ScAl [Pm-3m], Mg migration by the vacancy mechanism, on Al's site, paired with a vacancy of Al, rich limits set by the pure elements or spontaneous vacancies, ignoring other compounds
functional: optB86b-vdW on r²SCAN geometries
remark: the same calculation in r2SCAN missed its lab check; the whole cell distorts, so it may depend on the cell's size; an upper bound; diffusion in real samples may be far faster
diffusion activation energy at the equilibrium vacancy concentration under Sc-rich conditions: 3.12 eV
diffusion activation energy at the equilibrium vacancy concentration under Al-rich conditions: 4.07 eV

dititanium nitride [No. 136], La diffusion via vacancies, Ti-site species + V_Ti pair, chemical-potential range cut off by elemental precipitation or spontaneous vacancies, stability against other compounds not imposed
functional: PBEsol on r²SCAN geometries
remark: the same calculation in r2SCAN missed its lab check; diffusion in real samples may be far faster
diffusion activation energy at the equilibrium vacancy concentration under Ti-rich conditions: 5.72 eV
diffusion activation energy at the equilibrium vacancy concentration under N-rich conditions: 3.51 eV

hafnium carbide [No. 225], Ir diffusion via vacancies, C-site species + V_C pair, chemical-potential range cut off by elemental precipitation or spontaneous vacancies, stability against other compounds not imposed
functional: PBEsol on r²SCAN geometries
remark: the same calculation in r2SCAN missed its lab check; diffusion in real samples may be far faster
diffusion activation energy at the equilibrium vacancy concentration under Hf-rich conditions: 2.81 eV
diffusion activation energy at the equilibrium vacancy concentration under C-rich conditions: 4.03 eV

ruthenium monosilicide [No. 221], vanadium diffusion via vacancies, Si-site species + V_Si pair, chemical-potential range cut off by elemental precipitation or spontaneous vacancies, stability against other compounds not imposed
functional: r²SCAN
remark: this method missed its lab check; the lone guest isn't fully relaxed; diffusion in real samples may be far faster
diffusion activation energy at the equilibrium vacancy concentration under Ru-rich conditions: 3.91 eV
diffusion activation energy at the equilibrium vacancy concentration under Si-rich conditions: 4.18 eV

tantalum hemicarbide [No. 164], Nb diffusion via vacancies, Ta-site species + V_Ta pair, chemical-potential range cut off by elemental precipitation or spontaneous vacancies, stability against other compounds not imposed
functional: PBEsol on r²SCAN geometries
remark: the same calculation in r2SCAN missed its lab check; diffusion in real samples may be far faster
diffusion activation energy at the equilibrium vacancy concentration under Ta-rich conditions: 8.79 eV
diffusion activation energy at the equilibrium vacancy concentration under C-rich conditions: 7.79 eV

Ti$_{2}$CN [No. 141], Ir diffusion via vacancies, ordered alloy, substitutional on the Ti site, paired with a Ti vacancy
functional: RPBE on r²SCAN geometries
remark: the same calculation in r2SCAN missed its lab check; diffusion in real samples may be far faster
Q with thermal equilibrium vacancies (relative to bulk Ti): 8.60 eV

dimolybdenum carbide [No. 60], vanadium diffusion via vacancies, substituting for Mo, with an Mo vacancy partner, cell setting a < c < b, rich conditions bounded by the elemental phases or by spontaneous vacancy formation, other compounds neglected
functional: optB86b-vdW on r²SCAN geometries
remark: the same calculation in r2SCAN missed its lab check; a structure wasn't relaxed in its final electronic state; diffusion in real samples may be far faster
diffusion activation energy at the equilibrium vacancy concentration under Mo-rich conditions: 5.29 eV
diffusion activation energy at the equilibrium vacancy concentration under C-rich conditions: 5.01 eV

divanadium nitride [No. 162], In diffusion via vacancies, at a V lattice site with a paired V vacancy, rich limits bounded by the pure elements or by spontaneously forming vacancies, no competing compounds included
functional: PBEsol on r²SCAN geometries
remark: the same calculation in r2SCAN missed its lab check; diffusion in real samples may be far faster
diffusion activation energy at the equilibrium vacancy concentration under V-rich conditions: 5.34 eV
diffusion activation energy at the equilibrium vacancy concentration under N-rich conditions: 3.66 eV

Mo$_{3}$Al [No. 223], Mn diffusion via vacancies, Mo-site species + V_Mo pair, chemical-potential range cut off by elemental precipitation or spontaneous vacancies, stability against other compounds not imposed
functional: RPBE on r²SCAN geometries
remark: the same calculation in r2SCAN missed its lab check; an upper bound; diffusion in real samples may be far faster
diffusion activation energy at the equilibrium vacancy concentration under Mo-rich conditions: 5.83 eV
diffusion activation energy at the equilibrium vacancy concentration under Al-rich conditions: 5.53 eV

cobalt disilicide [No. 225], La diffusion via vacancies, Si-site species + V_Si pair, chemical-potential range cut off by elemental precipitation or spontaneous vacancies, stability against other compounds not imposed
functional: PBEsol on r²SCAN geometries
remark: the same calculation in r2SCAN missed its lab check; a structure wasn't relaxed in its final electronic state; an upper bound; diffusion in real samples may be far faster
diffusion activation energy at the equilibrium vacancy concentration under Co-rich conditions: 1.32 eV
diffusion activation energy at the equilibrium vacancy concentration under Si-rich conditions: 2.19 eV

Al [Fm-3m], Mo migration by the vacancy mechanism, on Al's site, paired with a vacancy of Al
functional: optB86b-vdW on r²SCAN geometries
remark: the same calculation in r2SCAN missed its lab check on differences between solutes
Q with thermal equilibrium vacancies: 2.73 eV
E$_{a}$ for diffusion at constant c$_{v}$: 2.21 eV

vanadium aluminum carbide [No. 194], Sb diffusion via vacancies, substituting for Al, as a complex with a vacant Al site
functional: PBEsol on r²SCAN geometries
remark: the same calculation in r2SCAN missed its lab check; diffusion in real samples may be far faster
Q with thermal equilibrium vacancies (relative to bulk Al): 3.30 eV